At the DFT-r2SCAN level, N-doped Σ13 (510)[001] symmetric tilt grain boundary in bcc W (1 solute atom per 0.77 nm²) (remark: this method missed its lab check) shows an E_seg at the most stable segregation site, relative to an interstitial site in bulk W (negative if bound) of -2.71 eV.